Si in Fd-3m, ordered alloy with B on 1 of 32 Si sites, neutral Si31B cell of symmetry I-43m, in tension along [111], other stresses relaxed by r²SCAN => separation of the silicon–boron neighbours most extended by the load at 12.5% applied tensile strain 2.317 Å, separation of the silicon–boron neighbours most extended by the load at 15% applied tensile strain 2.413 Å, separation of the silicon–boron neighbours most extended by the load at 16.2% applied tensile strain 2.475 Å, separation of the silicon–boron neighbours most extended by the load at 16.9% applied tensile strain 2.600 Å